Ir(111)-(2×2) with 0.25 ML of O in fcc sites, surface O atom (bonded to 3 Ir, and to Mo of the adsorbate; 0.1 Å below the adsorbate-free surface's top heavy atom) beside intact adsorbed MoOCl4, 0.98 nm⁻² coverage
functional: r2SCAN+rVV10
remark: at best metastable, as a reacted form is lower
distance from O to its nearest bonded Ir neighbour: 2.03 Å
maximum bond distance r_max(O–Ir): 2.07 Å
O(surface)-Mo(adsorbate) bond distance: 2.05 Å